At the LDA level, a lutetium substitutional in α-chromium (1 in every 32 substituted) shows a ΔE$_{sub}$ of 2.4 eV.

According to HSE06, the (110) surface of MgZr2Pt in P4mm (7.0 Å film) (remark: doubtful: it includes the strain energy of another functional's geometry) has a surface energy of 1.6 J m⁻².

At the PBEsol level, CaLaCo4Ge4 in P4/mmm shows a C33 of 156.8 GPa, a C44 of 77.81 GPa, a Poisson's ratio (Hill) of 0.261, a longitudinal wave speed c$_L$ in a polycrystal of 5.296 km/s, a polycrystalline transverse sound velocity of 3.013 km/s and a Debye temperature from elastic constants of 394.9 K.

According to PBEsol, Cu2ZnSiS2Se2 in C2 (remark: doubtful) has a mean electronic dielectric constant ε$_∞$ of 8.853 and a static refractive index n(0) averaged over directions of 2.975.

According to r2SCAN, Sr$_3$Ca$_5$(11-20) surface in R-3m, no. 166 (slab thickness = 6.0 Å) has a calculated bandgap energy of 0.0 eV.

According to PBEsol, a neutral silicon antisite on the manganese site in Y$_2$MnSi$_2$ in C2/m, no. 12 (30-atom simulation cell, with respect to the elemental phases) has an energy of formation of 0.3 eV.

According to r2SCAN, a neutral Zn vacancy in SrAg2Zn in R-3m (32-atom cell) has a mean outward NN displacement Δr around the defect of -0.021 Å and a greatest distance moved by any host atom of 0.072 Å.

At the OFR2 level, a neutral indium antisite on the aluminum site in Y$_5$InAl$_2$ in Fmmm, no. 69 (32 atoms per supercell) shows a DOS within ~0.4 eV of E$_F$ of 1.028 states/eV per atom.